DFT results

PBEsol ΔSCF on r²SCAN+rVV10 geometries predicts that a C atom (bonded to 2 H, O and C; one of 5 alike) of intact adsorbed Nb(OEt)5 on hydroxylated alpha-phase Al$_{2}$O$_{3}$ (0001) with 15.3 × 10¹⁴ bridging OH groups per cm² (coverage 0.73 per nm²) (remark: its lab check passed, but had no case like this) has a core-level C 1s binding energy (from the vacuum level of the adsorbate-free surface, calibrated to one measured line) of 290.74 eV.
HSE06 ΔSCF on r²SCAN+rVV10 geometries predicts that a C atom (in CH2O; bonded to 2 H and O, and to C of the surface) of reacted HCHO (turned into C2H5O (with CH3 from the slab, on Si)) on α-cristobalite SiO$_{2}$(101) slab terminated by 2.4 Me3SiO and 2.4 OH groups per nm² of surface (coverage 0.61 per nm²) (remark: its lab check passed, but had no case like this; one of several forms of this termination; other products may be lower) has a core-level C 1s binding energy (from the vacuum level of the adsorbate-free surface, calibrated to one measured line) of 291.49 eV.